Simulation summary

Nb₂MoAlC₂ in P3m1, no. 156, neutral missing Mo atom (VMo) (3-fold site), 48-atom supercell, referenced to the pure elements; PBEsol; formation energy: 1.48 eV